First-principles data

Q: What does HSE06 give for ordered Ga0.5Al0.5Te (P-6m2)?
A: The calculated minimum direct band gap is 1.58 eV and the calculated Eg (with SOC) is 0.90 eV.

Q: What does r2SCAN give for Cu2MgGeTe4 (I-4)?
A: The calculated minimum direct band gap is 0.28 eV.

Q: What does HSE06 give for Ag3Mg2AsO6 (P63/mcm)?
A: The calculated minimum direct band gap is 2.09 eV and the calculated Eg (with SOC) is 2.08 eV.

Q: What does HSE06 give for BiAs3O6 (P212121)?
A: The calculated minimum direct band gap is 3.52 eV.

Task: estimate the HSE06 result for RbCaReO5 (Cmcm).
Answer: calculated minimum direct band gap 3.33 eV

Q: What does HSE06 give for RbHfAsS (R3m)?
A: The calculated minimum direct band gap is 0.98 eV and the calculated Eg (with SOC) is 0.89 eV.

Q: What does HSE06 give for Cs2BeI4 (C2/m)?
A: The calculated minimum direct band gap is 4.65 eV.

Q: What does HSE06 give for TaReO6 (R3)?
A: The calculated minimum direct band gap is 2.73 eV.

Task: estimate the HSE06 result for LiZn2GaO4 (Pmn21).
Answer: calculated minimum direct band gap 3.71 eV and calculated Eg (with SOC) 3.71 eV

Task: estimate the HSE06 result for RbPaO3 (Pm-3m).
Answer: calculated minimum direct band gap 5.26 eV

Q: What does HSE06 give for Ca4Ni3O10 (P21/c)?
A: The calculated minimum direct band gap is 2.36 eV.

Task: estimate the r2SCAN result for Zn2Ti3O8 (Cmc21).
Answer: calculated minimum direct band gap 2.77 eV

Q: What does HSE06 give for MgScReN4 (R3)?
A: The calculated minimum direct band gap is 3.43 eV and the calculated Eg (with SOC) is 3.40 eV.

Q: What does HSE06 give for InGa2P3 (Cc)?
A: The calculated minimum direct band gap is 2.19 eV and the calculated Eg (with SOC) is 2.16 eV.

Q: What does HSE06 give for Mg17V6O32 (R-3m)?
A: The calculated minimum direct band gap is 4.02 eV, the D_calc is 3.47 g/cm³ and the energy relative to competing phases is 45 meV/atom.

Task: estimate the HSE06 result for K2PdSi5S12 (P4/nbm).
Answer: calculated minimum direct band gap 2.62 eV

Q: What does HSE06 give for Y2Si2O7 (P21/m)?
A: The calculated minimum direct band gap is 7.18 eV.

Q: What does HSE06 give for Cs2ZnSnSe4 (C2/c)?
A: The calculated minimum direct band gap is 1.90 eV.

Task: estimate the HSE06 result for Cs2SnTeS4 (I4/mcm).
Answer: calculated minimum direct band gap 2.41 eV

Task: estimate the HSE06 result for KLiAgSbS4 (P31).
Answer: calculated minimum direct band gap 2.74 eV and calculated Eg (with SOC) 2.67 eV

Q: What does B3LYP give for Ba4WO7 (P21)?
A: The calculated minimum direct band gap is 4.58 eV, the D_calc is 6.27 g/cm³ and the energy relative to competing phases is 24 meV/atom.

Q: What does HSE06 give for La4Si2PO8Cl (P21/m)?
A: The calculated minimum direct band gap is 3.21 eV and the calculated Eg (with SOC) is 3.22 eV.

Q: What does HSE06 give for Ga4(P2O7)3 (P21212)?
A: The calculated minimum direct band gap is 6.47 eV, the calculated Eg (with SOC) is 6.46 eV, the D_calc is 3.59 g/cm³ and the energy relative to competing phases is 45 meV/atom.

Q: What does HSE06 give for orthorhombic Lu2Mo3O12?
A: The calculated minimum direct band gap is 5.55 eV.

Q: What does HSE06 give for MgHfWN4 (P4122)?
A: The calculated minimum direct band gap is 2.52 eV and the calculated Eg (with SOC) is 2.52 eV.

Q: What does HSE06 give for SrSbO3 (P21/c)?
A: The calculated minimum direct band gap is 2.95 eV, the calculated Eg (with SOC) is 2.04 eV, the D_calc is 6.00 g/cm³ and the energy relative to competing phases is 143 meV/atom.

Task: estimate the HSE06 result for Sc7VO12 (C2/c).
Answer: calculated minimum direct band gap 3.60 eV, D_calc 3.97 g/cm³ and energy relative to competing phases 7 meV/atom

Task: estimate the HSE06 result for CsAs3O6 (C2/c).
Answer: calculated minimum direct band gap 5.10 eV and D_calc 2.82 g/cm³

Q: What does HSE06 give for W2TeSe2S (P3m1)?
A: The calculated minimum direct band gap is 1.89 eV and the calculated Eg (with SOC) is 1.04 eV.

Task: estimate the HSE06 result for NaBaCuSe2 (Fddd).
Answer: calculated minimum direct band gap 2.01 eV and calculated Eg (with SOC) 1.95 eV

Task: estimate the HSE06 result for K3VO4 (Pnma).
Answer: calculated minimum direct band gap 5.66 eV

Task: estimate the HSE06 result for Ba2Bi2O5 (Pnma).
Answer: calculated minimum direct band gap 3.23 eV and calculated Eg (with SOC) 3.22 eV